DFT results

When K2PrNdSe4 (space group P2/m) is calculated with r2SCAN+rVV10 (remark: 4f levels left out), the energy above the ground-state hull is 0.0 meV/atom and the mass density is 4.59 g/cm^3.
We ran r2SCAN+rVV10 on Al1 La3 Se7 Ti1 (space group P63) and found that its energy above the ground-state hull is 0.0 meV/atom, its atomization energy per atom is 5.29 eV per atom and its mass density is 5.63 g/cm^3.